First-principles data

crystal  symmetry  system  measured  functional  remark  result
CaPd2InGa  -  (100) film, about 9 Å thick (on the ordered crystal's own axes)  -  r2SCAN  -  work function 3.89 eV
MnGaGe  P4/nmm, tetragonal  -  ordered moment 1.66 μB (Cu2Sb type, for Mn, M(I) site)  r2SCAN  -  density of states within about 0.4 eV of the Fermi level 0.455 states/eV per atom; spin polarisation near the Fermi level -21.29 %; largest spin moment on one atom 3.369 μB
HgZnS2  -  (100) film, about 10 Å thick (on the ordered crystal's own axes), with Se for the outermost S  -  PBEsol  -  mean distance to the nearest neighbour 2.349 Å; height between the outermost atoms 8.828 Å; distance from a replaced site to the nearest atom of the rest of the film 2.374 Å
CoNi5  P4/mmm, tetragonal  (110) face, slab thickness = 6.9 Å  -  r2SCAN  doubtful: it includes the strain energy of another functional's geometry  surface energy 2.55 J/m²
RhZn2Ga  P21/m  (010) surface, 8.3 Å film  -  r2SCAN  -  surface energy 1.27 J/m²
ZrCoNiZn  F-43m, cubic  (110) face, slab thickness = 4.2 Å  -  r2SCAN  doubtful  density of states within about 0.2 eV of the Fermi level 0.630 states/eV per atom
Zr4GaN3  P63/mmc  neutral Zr vacancy (3-fold site), 48-atom cell, from the pure elements  -  PBEsol  -  defect formation energy 3.92 eV
Ba2Pt3  Cmce, orthorhombic  (110) face, slab thickness = 7.3 Å  -  r2SCAN+D3(BJ)  -  surface energy 1.18 J/m²
Rh2Ni2AsP  P4mm, tetragonal  cobalt dopant on an arsenic site (Co_As), sublattice concentration 1/4  -  r2SCAN  -  substitution energy 2.50 eV
TiNbMoS6  -  sheet  -  r2SCAN  -  work function 6.15 eV
ScBiSe  P4/nmm, tetragonal  -  -  r2SCAN  -  density of states within about 0.4 eV of the Fermi level 0.519 states/eV per atom
CuPt3Co4O8  R-3m, rhombohedral  -  -  r2SCAN  -  energy of formation -1.10 eV per atom